{"compound": "GaAl₃P₄", "space_group": "P4̄3m", "system": "calcium substituting for gallium, an ordered alloy", "method": "DD-RSH-CAM", "remark": "not converged with the cell's size; a lower state may be missing; this method missed its lab check on levels", "zero-phonon line energy E_ZPL for capture of an electron by the defect with charge 0 [eV]": 1.96, "relaxation energy for electron capture in charge state 0 [eV]": 0.26, "average phonon energy ⟨ħω⟩ for electron trapping at a defect of charge 0 [meV]": 35, "HR factor S, lower limit (e⁻ capture, charge state 0)": 7.4, "classical barrier for nonradiative electron capture in the 0 charge state [eV]": 2.77, "emission maximum assuming radiative electron capture by a center of charge 0 [eV]": 1.70}
{"compound": "rhombohedral BaTiO₃", "system": "erbium substituting for barium", "method": "HSE06", "remark": "this method missed its lab check on levels", "ZPL for capture of a valence-band hole (initial charge state 0) [eV]": 3.58, "dFC (hole capture, initial charge state 0) [eV]": 1.00, "mean phonon energy ħω for hole capture at q = 0 [meV]": 78, "lower bound on the HR factor for hole capture at charge 0": 12.9, "classical barrier for nonradiative hole capture in charge state 0 [eV]": 1.67, "vertical emission energy for radiative hole capture by the 0 state [eV]": 2.58}